DFT results

We ran PBEsol at r2SCAN's lattice on the B-Be pair (B_Si–Be_Si) in 4H-SiC (4H polytype, charge -1, C1 symmetry) and found that its shortest B–C bond length at the defect is 1.608 angstrom and its average distance between the defect Be atom and 3 neighboring C atoms is 1.797 angstrom.